DFT results

r²SCAN+rVV10 gives CSe2 in Pa-3 (at 6 GPa) a hole effective mass (harmonic mean over directions) of 0.621 m_0.
r²SCAN+rVV10 gives monoclinic Bi3GaS3Te3 in Pm, No. 6 (at the lattice parameters of Bi3SbS3Te3) a hole effective mass (harmonic mean over directions) of 0.500 m_0.
mBJ predicts that tetragonal Hf2O9Pb3Sn in P4/mmm, No. 123 (pressure: 1.5 GPa) has a hole effective mass (harmonic mean over directions) of 0.625 m_0.
SCAN predicts that tetragonal B2Cd2O7Si in P-42_1m, No. 113 has a hole effective mass (harmonic mean over directions) of 3.934 m_0.
r²SCAN+rVV10 gives triclinic C16H4F6P2Te2 in P-1, No. 2 a hole effective mass (harmonic mean over directions) of 1.406 m_0.
HISS predicts that C4H4O2 in P21 (remark: doubtful) has a hole effective mass (harmonic mean over directions) of 2.088 m_0.
HSE06 gives ScO2 in C2/m (+1.2% biaxial strain in the (001) plane) (remark: doubtful) a hole effective mass (harmonic mean over directions) of 1.688 m_0.
rVV10 gives monoclinic H8N2S2Si4 in C2/c, No. 15 a hole effective mass (harmonic mean over directions) of 4.717 m_0, a G_VRH of 5.48 GPa, an E_Hill of 14.26 GPa and a Poisson's ratio (Voigt–Reuss–Hill average) of 0.302.
r2SCAN predicts that Ag2CdHfSSe3 in Amm2 has a hole effective mass (harmonic mean over directions) of 0.512 m_0.
r²SCAN+D3(BJ) gives orthorhombic OS8 in Pca2_1, No. 29 (pressure: 6 GPa) (remark: doubtful) a hole effective mass (harmonic mean over directions) of 1.190 m_0.
r²SCAN+SOC predicts that rhombohedral FH7Lu8O8 in R3m, No. 160 (pressure: 5 GPa) has a hole effective mass (harmonic mean over directions) of 1.264 m_0.
r²SCAN+rVV10 predicts that orthorhombic O6Pb2TiZr in Pmm2, No. 25 (-1.5% (001) biaxial strain) (remark: doubtful) has a hole effective mass (harmonic mean over directions) of 0.519 m_0.